Formula; System; Functional; Remark; net GPC (Hf, 100 °C) [atoms/nm²]; net GPC (Si, 100 °C) [atoms/nm²]; net GPC (Hf, 400 °C) [atoms/nm²]; net GPC (Si, 400 °C) [atoms/nm²]
thermal ALD of HfSi on Si-terminated HfSi(210) (axes b < c < a) from HfCpCl3, then SiCl4, then H2; doses: 10 Pa for 2 s then 100 Pa for 10 s then 100 Pa for 10 s, with 5 s purges; a mean-field microkinetic model on optB88-vdW//rev-vdW-DF2 (worse than guessing on published processes); "this model missed its lab check; the model has no sink for the precursor's carbon, so any that stays limits growth; some by-products' volatility is assumed; no growth of HfSi, with solid HfC favoured; that may be false, as this functional puts deposition too far uphill"; 0.00; 0.00; 0.00; 0.00